Calculated properties

Task: estimate the r²SCAN+rVV10 with HSE06 band edges result for Fm-3m Ni(110) on Fm-3m ZrO2(110), fit 2 (remark: this method failed a lab check: a barrier's change between two metals on one substrate).
Answer: barrier height ΦBn 1.69 eV and barrier height ΦBp 3.30 eV
As measured, Ni on ZrO2 has a Schottky barrier for electrons of 3.2 eV (ALD film on (100) Si, internal photoemission). As measured, Ni on ZrO2 (cubic) has a Schottky barrier for holes of 3.76 eV (single crystal, (001) face, yttria-stabilised, about 0.5 monolayer Al at interface, XPS).

Q: What does r²SCAN with HSE06 band edges give for Fe/CdS(000-1) (remark: this method failed a lab check: a barrier's change between two contacts on one III–V crystal; this method failed a lab check: a barrier's change between two nitrides or other such compounds on Si or Ge)?
A: The barrier height ΦBn is 0.315 eV and the barrier height ΦBp is 1.85 eV.

Task: estimate the r²SCAN+rVV10 with HSE06 band edges result for a ScGe2(010) (Cmcm)/SiGe(110) (F-43m) stack (remark: this method failed a lab check: a barrier's change between two metals on one substrate).
Answer: barrier height ΦBn 0.824 eV and barrier height ΦBp 0.184 eV

Q: What does r²SCAN+rVV10 with HSE06 band edges give for a TiSb2(101) (I4/mcm)/MgGeN2(010) (Pna2_1) stack (remark: this method failed a lab check: a barrier's change between two metals on one substrate)?
A: The barrier height ΦBn is 1.86 eV and the barrier height ΦBp is 2.31 eV.

Q: What does r²SCAN with HSE06 band edges give for TiN/CdSe(10-10) (remark: this method failed a lab check: a barrier's change between two contacts on one III–V crystal; this method failed a lab check: a barrier's change between two nitrides or other such compounds on Si or Ge)?
A: The barrier height ΦBn is -0.112 eV and the barrier height ΦBp is 1.53 eV.

Q: What does r²SCAN with HSE06 band edges give for PtGe/CdSe(0001) (remark: this method failed a lab check: a barrier's change between two contacts on one III–V crystal; this method failed a lab check: a barrier's change between two nitrides or other such compounds on Si or Ge)?
A: The barrier height ΦBn is 0.298 eV and the barrier height ΦBp is 1.12 eV.

Q: What does r²SCAN with HSE06 band edges give for Sn/GaSb(001) (remark: this method failed a lab check: a barrier's change between two contacts on one III–V crystal; this method failed a lab check: a barrier's change between two nitrides or other such compounds on Si or Ge)?
A: The barrier height ΦBn is 0.119 eV and the barrier height ΦBp is 0.418 eV.

Task: estimate the r²SCAN+rVV10 with HSE06 band edges result for P63/mmc Cd(0001) on R-3m RbLaSe2(10-14), fit 2 (remark: this method failed a lab check: a barrier's change between two metals on one substrate).
Answer: barrier height ΦBn 0.939 eV and barrier height ΦBp 1.93 eV

Q: What does r²SCAN+rVV10 with HSE06 band edges give for an Ag(100) (Fm-3m)/SrZnO2(100) (Pnma) stack, coincidence cell 4 (remark: this method failed a lab check: a barrier's change between two metals on one substrate)?
A: The barrier height ΦBn is 2.66 eV and the barrier height ΦBp is 1.20 eV.

Task: estimate the r²SCAN+rVV10 with HSE06 band edges result for a Ni(001) coating on SnO2(101).
Answer: barrier height ΦBn -0.0635 eV

Task: estimate the r²SCAN+rVV10 with HSE06 band edges result for Im-3m Fe(110) on Pnnm OsSb2(010) (remark: this method failed a lab check: a barrier's change between two metals on one substrate).
Answer: barrier height ΦBn 0.0377 eV and barrier height ΦBp 0.847 eV

Task: estimate the r²SCAN+rVV10 with HSE06 band edges result for Fm-3m YP(100) on P4mm PbTiO3(100) (remark: this method failed a lab check: a barrier's change between two metals on one substrate).
Answer: barrier height ΦBn 0.396 eV and barrier height ΦBp 2.46 eV